Task: estimate the optB88-vdW//r²SCAN+rVV10 result for the reaction [CHO2]* + Ru(tmm)(CO)3 → [CHO2]Ru(tmm)(CO)2* + CO (Ru(tmm)(CO)3 = tricarbonyl(trimethylenemethane)ruthenium) at a full inhibitor layer of HCOOH (bound by HCOOH → CHO2* + ½ H2; 5.6 per nm²) on pristine (100) surface of TiN (1.78 nm² supercell) (remark: not checked against measurements; from a constrained structure, not a true saddle).
Answer: transition-state energy relative to the separated reactants 1.67 eV and surface reaction barrier starting from the adsorbed state 2.33 eV

Task: estimate the r²SCAN+rVV10//rev-vdW-DF2 result for the elementary step CHCHNH* + * → CHCHN* + H* on NiSi$_2$(111) with Si termination (remark: the same calculation in rev-vdW-DF2 missed its lab check).
Answer: intrinsic activation energy of the surface step, from the adsorbed reactant 1.22 eV

Task: estimate the rev-vdW-DF2//r²SCAN+rVV10 result for the reaction O-SiMe3* + AlMe2(OiPr) → O-AlMe(OiPr)* + SiMe4 (inhibitor's displacement; following O-H* + SiMe3(NMe2) → O-SiMe3* + HNMe2; the grafted Si is bonded to one O of the surface) on low-cristobalite SiO$_2$(101) with 4.9 single silanol groups per square nanometre (1.63 nm² surface cell) (remark: not checked against measurements).
Answer: E$_{ads}$ before reaction (negative = bound) -1.40 eV, E(separated products) − E(separated reactants) -1.14 eV, best-site reaction energy including product desorption, from separated reactants to separated products (best of the sites found) -1.46 eV, reaction energy from separated reactants to adsorbed products, before desorption -1.57 eV and desorption energy of the gaseous product 0.43 eV

Task: estimate the ωB97M-V//ωB97X-D3(BJ) result for the reactant complex of the gas-phase reaction Mo(N(CH3)2)4 + HOSiH2OSiH2OH → Mo(OSiH2OSiH2OH)(N(CH3)2)3 + HN(CH3)2 (singlet; second reactant: a molecular model of a pair of neighbouring silanols; surface modeled: silica) (remark: not checked against measurements).
Answer: enthalpy change from the free reactants at 298 K -58.3 kJ/mol

Q: What does RPBE//rev-vdW-DF2 give for the surface reaction CH$_3$CC(O)CCHCHC* + O* ⟶ CH$_2$CC(O)CCHCHC* + OH* on the Ir(111) slab (remark: not checked against measurements)?
A: The ΔE of reaction with adsorbates at infinite separation is -0.09 eV.

Task: estimate the optB88-vdW//r²SCAN+rVV10 result for the reaction BuNH2 → C4H11N* (in which the surface's N-Si bond parts; BuNH2 = butylamine) on NH$_2$/NH-terminated amorphous Si$_3$N$_4$ (4.3 NH$_2$/nm², 4.3 NH/nm²) (1.16 nm² supercell) (remark: r2SCAN+rVV10 missed its lab check on barriers; its edge-sharing tetrahedra may be unusually reactive; one patch of a glass that a learned potential made; the slab has a lower form).
Answer: surface reaction barrier starting from the adsorbed state 1.00 eV and transition-state energy relative to the separated reactants 0.05 eV

Q: What does HSE06 on r²SCAN geometries give for the 24 Ga atoms in a-InGaZnO$_4$ (low density, 4.75 g/cc) (sample 4, generated by quenching, no defect introduced) (remark: such values missed their lab check; a learned potential made the glass)?
A: The avg. ⁷¹Ga QCC magnitude (C_Q, all sites) is 19.5 MHz and the ⟨abs(C_Q)⟩ of ⁷¹Ga over the 22 sites with 4 Ga–O bonds each is 20.0 MHz.

Task: estimate the rev-vdW-DF2//r²SCAN+rVV10 result for AlMe3 adsorbed on GaN(0001), with three F for every four top Ga atoms (coverage 0.95 per nm², reacted: split into AlC2H6 (on F and Ga) and CH3 (on Ga), 1 Al-C bond opened) (remark: not checked against measurements; the slab has an unscreened polarization field; counts from the monomer, though the vapour can be largely dimers; other products may be lower).
Answer: reactive chemisorption energy, gas-phase reference (negative = exothermic) -4.21 eV

Task: estimate the PBEsol result for an anatase TiO$_2$ supercell of 8 formula units with 1 Y and 1 P substituting for Ti (stress-free monoclinic cell (Cm), most stable ordering examined, axes of the anatase prototype with a ≤ b, constant-strain values for one domain at 0 K) (remark: the same calculation in r2SCAN+rVV10 missed its lab check; the anatase cell is partly reconstructed).
Answer: effective dielectric constant along the b axis over a ±1 MV/cm field range 36.0, induced polarisation along the b axis at 1 MV/cm, in the stiffer sense 3.09 μC/cm², W$_{st}$ (1 MV/cm, E ∥ b, stiffer sense) 1.53 J/cm³, induced polarization ΔP at E = 1 MV/cm in the more polarizable sense of b 3.12 μC/cm² and volumetric capacitive energy density at 1 MV cm⁻¹ along b, for the field sign giving the larger induced polarization 1.55 J/cm³

Task: estimate the transition-state theory on r²SCAN+rVV10 result for HfCl4 adsorbed on clean Cu(111) (10 Pa gas pressure, 0.88 nm² cell).
Answer: common logarithm of the fraction of sites occupied by the intact molecule at equilibrium at 250 °C, disregarding reactions -1.5

Task: estimate the PBE0-D3(BJ) result for gaseous ZrCl4 (10 Pa in 100 Pa of N2) (remark: not checked against measurements).
Answer: log10 f$_{monomer}$ at equilibrium, formula-unit basis, 100 °C 0.0, log10 f$_{monomer}$ at equilibrium, formula-unit basis, 200 °C 0.0, log10 f$_{monomer}$ at equilibrium, formula-unit basis, 300 °C 0.0 and log10 f$_{monomer}$ at equilibrium, formula-unit basis, 400 °C 0.0

Task: estimate the HISS result for O_i near the SiO$_2$/Si$_3$N$_4$ interface (host a-SiO$_2$, depth from interface 1: 1.9 Å, bonded neighbors: 2 Si at q = +2, 2 Si at q = -2) (remark: one site in one model; shallow levels aren't counted; includes a wider rearrangement of the stack; the defect moves or rebonds away from this site).
Answer: energetically favored charge state with the Fermi level at the top of the valence band of amorphous Si$_3$N$_4$ 2 e and stable charge state with the Fermi level at the conduction band minimum of a-Si$_3$N$_4$ -2 e

Task: estimate the rev-vdW-DF2 result for cyclo[C(CH(CH$_3$)$_2$)CHCC(CH$_3$)(O)CHCH](ads) + O(ads) → cyclo[C(CH(CH$_2$)(CH$_3$))CHCC(CH$_3$)(O)CHCH](ads) + OH(ads) on Ru(10$\bar{1}$5) (remark: not checked against measurements).
Answer: ΔE of reaction with adsorbates at infinite separation 0.01 eV

Q: What does harmonic transition-state theory on optB88-vdW//rev-vdW-DF2 give for the elementary step SiCl$_2$I* + * → SiClI* + Cl* on Mo$_3$Si(110) with Si termination (remark: the same calculation in rev-vdW-DF2 missed its lab check on barriers)?
A: The log10 k$_{fwd}$ (s⁻¹) at 200 °C is 9.3, the log10 k$_{fwd}$ (s⁻¹) at 300 °C is 10.0, the log10 k$_{fwd}$ (s⁻¹) at 400 °C is 10.4 and the log10(k$_{rev}$/s⁻¹) at 300 °C, per site at unit coverages is 11.1.

Task: estimate the r²SCAN ΔSCF on r²SCAN+rVV10 geometries result for an F atom (in C5HF6O2; bonded to C; F-C 1.33 Å; one of 3 alike) of reacted hexafluoroacetylacetone (enol) (split into C5HF6O2 (on Ga and O) and H (on O)) on β-Ga$_2$O$_3$ (010) surface without adsorbates (coverage 0.73 × 10¹⁴ cm⁻²) (remark: its lab check passed, but had no case like this; the surface is metastable, as it has a lower form; other products may be lower).
Answer: F 1s BE (vs. E$_{vac}$ of the adsorbate-free surface, one-point calibration to experiment) 694.24 eV

Task: estimate the r²SCAN+rVV10 result for NO adsorption on fluorinated monoclinic HfO$_2$(001), bridging F coverage 7.6 nm⁻² (0.95 intact molecules per nm²) (remark: one of several forms of this termination; the surface is metastable, as it has a lower form).
Answer: surface distortion energy 0.05 eV, deformation energy of the adsorbate 0.00 eV, interaction energy of the deformed adsorbate and surface -0.67 eV, non-local dispersion part of the adsorption energy -0.16 eV, ΔE$_{ZPE}$ on adsorption 0.05 eV and highest normal-mode wavenumber of the adsorbate in the harmonic approximation 1960 cm-1

Task: estimate the PBEsol on r²SCAN geometries result for the I2 stacking fault on (0001) in ZnO (P63mc) (with 10×10²⁰ free electrons per cm³) (remark: not checked against measurements).
Answer: fault energy per unit area 43.9 mJ/m²

Q: What does r2SCAN give for a Zn atom (neighbours O at 1.93, 1.97 and 2.03 Å; nearest metal Zn at 2.89 Å; 1.68 Å from the defect) with the most spin in its sphere at an O vacancy (charge +1; the missing O was bonded to 1 In and 3 Zn; nearest metals Zn at 1.7 Å, Zn at 1.9 Å, In at 2.1 Å, Zn at 2.5 Å and Ga at 3.6 Å) in amorphous In-Ga-Zn oxide (In:Ga:Zn = 1:1:4) (remark: not checked against measurements; a learned potential made the glass; it may ionize in a larger cell; the isotropic part lacks core polarization; this form is never the stable one in HSE06)?
A: The A$_{iso}$(⁶⁷Zn) is 233 MHz, the ⁶⁷Zn hyperfine principal value (smallest in magnitude) is 223 MHz, the principal value of A(⁶⁷Zn) with the second-largest magnitude is 229 MHz and the ⁶⁷Zn hyperfine principal value (largest in magnitude) is 248 MHz.

Task: estimate the r2SCAN result for the 18 Ga atoms in non-crystalline In–Ga–Zn oxide with [In]:[Ga]:[Zn] = 2:1:1 (sample 4, generated by quenching, no defect introduced) (remark: such values missed their lab check; a learned potential made the glass).
Answer: avg. ⁷¹Ga QCC magnitude (C_Q, all sites) 13.9 MHz, ⟨abs(C_Q)⟩ of ⁷¹Ga over the 11 sites with 4 Ga–O bonds each 14.5 MHz and ⟨abs(C_Q)⟩ of ⁷¹Ga over the 6 sites with 5 Ga–O bonds each 12.6 MHz

Q: What does r2SCAN give for interstitial Li in amorphous Ta$_4$N$_5$ (initially placed in the largest voids and relaxed, averaged over sites) (remark: a learned potential made the glass)?
A: The Bader charge of Li at the transition state of the easiest hop is 0.86 e, the atomic volume of Li from Bader analysis, saddle point of the easiest hop is 2.9 Å³, the Li magnetic moment at the saddle point of the easiest hop is 0.0 μB and the distance between Li and the closest neighboring atom at the saddle point of the lowest-barrier jump is 1.92 Å.

Q: What does harmonic transition-state theory on RPBE//rev-vdW-DF2 give for the elementary step MoOCl$_2$* + * → MoCl$_2$* + O* on Mo(111)?
A: The log10 k$_{fwd}$ (s⁻¹) at 200 °C is 9.6, the log10 k$_{fwd}$ (s⁻¹) at 300 °C is 10.3, the log10 k$_{fwd}$ (s⁻¹) at 400 °C is 10.7 and the log10(k$_{rev}$/s⁻¹) at 300 °C, per site at unit coverages is 10.6.

Task: estimate the ωB97M-V//ωB97X-D3(BJ) result for the dissociation of gas-phase InBr⁺ into In⁺ and Br (remark: not checked against measurements).
Answer: 0 K dissociation energy 0.33 eV

Q: What does r²SCAN+rVV10 give for Mo(CO)6 adsorbed on a full inhibitor layer of methanesulfonic acid (bound by MeSO3H + OH* → CH3SO3* + H2O; 3.6 per nm²) on OH-terminated amorphous Al$_2$O$_3$ (7.2 OH nm⁻²) (1.11 nm² supercell) (remark: not checked against measurements; one patch of a glass that a learned potential made; the slab has a lower form)?
A: The molecular adsorption energy, E(surface + molecule) − E(surface) − E(molecule) is -0.52 eV.

Task: estimate the HSE06 (partly with r²SCAN force constants) + T-matrix and Boltzmann transport result for C$_\text{Be}$ in alpha-beryllium oxide (1E20 defects/cc, defect charge +2, free-carrier scattering off) (remark: the same calculation in r2SCAN missed its lab check on dopants that give free carriers; the defect's scattering is probably a little low).
Answer: 300 K lattice thermal conductivity k$_{⊥c}$ 191 W/(m K) and c-axis lattice thermal conductivity κ$_L$ at room temperature 183 W/(m K)